1. Mg2SnSiN4 (Ama2): SCAN harmonic mean of the directional hole effective masses 1.255 m_0
2. W2Mo2S3Se5 (P3m1), -1% (0001) biaxial strain: GFN1-xTB (tight binding) harmonic mean of the directional hole effective masses 1.183 m_0, energy difference ΔE with respect to the unstrained lattice 2.210 meV atom⁻¹, direction-averaged in-plane stress σ_ip (positive for tension) -1.950 GPa